Crystal, Space group, Case, Functional, Remark, me* [m0], lab value
In3Ga3P5As, "P3m1, No. 156", -, PBEsol, -, 0.06, -
C4H12CuN2O4, "P21/c, No. 14", at 0.5 GPa, HSE06+D3, doubtful: two programs disagree under rVV10, 4.95, -
cadmoselite (cadmium selenide), -, +1.2% uniaxial strain along [1-100], optB88-vdW, -, 0.05, unstrained CdSe (P63mc): electron mass 0.13 m_e (mean value)
zinc sulphide, "Cmcm, No. 63", -, rev-vdW-DF2, doubtful: the gap is so narrow that the bands may be inverted, 0.49, ZnS (phase not stated): electron mass 0.28 m_e (300 K)
CdZn4Se3Te2, Cm, +1.6% biaxial strain in the (001) plane, LDA, -, 0.05, -
magnesium cadmium selenide (Mg2Cd5Se7), "R3m, No. 160", -, r2SCAN, -, 0.13, -
Ba2GeSe4, P21/m, +2% biaxial strain in the (100) plane, r2SCAN, -, 0.42, -
C10H8I2N2Pt, "C2/c, No. 15", at 1 GPa, rVV10, doubtful, 2.56, -